First-principles data

According to ωB97X-D3(BJ), gaseous ZrCpMe2⁻ (singlet, anion of: (cyclopentadienyl)dimethylzirconium) (remark: a ground state's spin is unsure) has a charge on the Zr atom from Hirshfeld population analysis (HPA) of 0.24 e, a Hirshfeld charge of the cyclopentadienyl ligand of -0.48 e and a Hirshfeld charge per methyl ligand of -0.38 e.
At the ωB97X-D3(BJ) level, gaseous ZrCl2 (name: zirconium dichloride) shows a charge on the Zr atom from Hirshfeld population analysis (HPA) of 0.48 e, a Hirshfeld charge q(Cl) per atom of -0.24 e, a Hirshfeld ρ$_s$(Zr) of 1.93 and a Hirshfeld atomic spin population of each Cl of 0.03.
At the ωB97X-D3(BJ) level, gaseous ZrCp(NH2)2 (name: diamido(cyclopentadienyl)zirconium) shows a charge on the Zr atom from Hirshfeld population analysis (HPA) of 0.48 e, a Hirshfeld charge of the cyclopentadienyl ligand of -0.07 e, a Hirshfeld fragment charge of each amide (NH2) ligand of -0.21 e, a Hirshfeld ρ$_s$(Zr) of 0.86, a Hirshfeld spin population on the Cp ligand of 0.12 and a Hirshfeld spin population per amido ligand of 0.01.
According to ωB97X-D3(BJ), gaseous ZrF4(OMe2) (name: (dimethyl ether)tetrafluorozirconium) has a charge on the Zr atom from Hirshfeld population analysis (HPA) of 0.89 e, a Hirshfeld charge q(F) per atom of -0.28 e and a Hirshfeld charge on the dimethyl ether ligand of 0.25 e.
According to ωB97X-D3(BJ), gaseous ZrBr4⁺ (doublet, cation of: zirconium tetrabromide) has a charge on the Zr atom from Hirshfeld population analysis (HPA) of 0.65 e, a lowest Hirshfeld (stockholder) charge at any one bromine centre of 0.01 e, a maximum Hirshfeld atomic charge q$_{max}$(Br) of 0.16 e, a Hirshfeld ρ$_s$(Zr) of -0.01, a lowest Hirshfeld spin population among the bromine atoms of 0.00 and a highest Br Hirshfeld spin population of 0.50.
At the ωB97X-D3(BJ) level, gaseous Zr(OH)3⁻ (singlet, anion of: trihydroxozirconium) shows a charge on the Zr atom from Hirshfeld population analysis (HPA) of 0.02 e, a lowest Hirshfeld charge on a single hydroxo ligand of -0.36 e and a max. Hirshfeld charge per OH ligand of -0.31 e.
At the ωB97X-D3(BJ) level, gaseous ZrFCl3⁻ (doublet, anion of: trichlorofluorozirconium) shows a charge on the Zr atom from Hirshfeld population analysis (HPA) of 0.40 e, a charge on the F atom from Hirshfeld population analysis (HPA) of -0.33 e, a Hirshfeld charge q(Cl) per atom of -0.35 e, a Hirshfeld ρ$_s$(Zr) of 0.85, a Hirshfeld ρ$_s$(F) of 0.02 and a Hirshfeld atomic spin population of each Cl of 0.04.
At the ωB97X-D3(BJ) level, gaseous Zr(NEt2)4⁻ (doublet, anion of: tetrakis(diethylamido)zirconium) (remark: more diffuse functions might bind the anion more; the ion is at best metastable) shows a charge on the Zr atom from Hirshfeld population analysis (HPA) of 0.49 e, a least positive Hirshfeld charge on one diethylamido ligand of -0.38 e, a most positive Hirshfeld charge on one diethylamido ligand of -0.35 e, a Hirshfeld ρ$_s$(Zr) of 0.75 and a Hirshfeld spin population on each diethylamido ligand of 0.06.